Calculated properties

| Crystal | Method | Remark | Rate per path of descending the step by a hop (25 °C) [s⁻¹] | Rate per path of descending the step by a hop (100 °C) [s⁻¹] | Rate per path of descending the step by a hop (250 °C) [s⁻¹] | Rate per path of descending the step by a hop (400 °C) [s⁻¹] |
|---|---|---|---|---|---|---|
| single Ir adatom at a type-A step edge (square microfacet) of Pd(111) | transition-state theory on PBEsol | the same calculation in r2SCAN+rVV10 missed its lab check on barriers; the adatom is metastable, as it's lower once it enters or rearranges the surface; functionals disagree on its spin | 0.0029 | 2.8 | 7000 | 530000 |
| isolated Sb adatom at a close-packed step edge of Ir(100) | transition-state theory on PBEsol with r²SCAN+rVV10's prefactor | the same calculation in r2SCAN+rVV10 missed its lab check on barriers | 5.6e-11 | 2e-06 | 0.31 | 230 |